{"compound": "Cd3MgSe4", "space_group": "P-43m", "system": "arsenic atom occupying a selenium lattice site (AsSe), substitution level 1/16", "method": "HSE06 hybrid DFT", "ΔE_sub [eV]": 2.85}
{"compound": "BaAg4Sb2", "space_group": "P42/mnm", "system": "(100) surface, 12.7 Å film", "method": "DFT (PBEsol)", "surface formation energy [J/m²]": 0.62}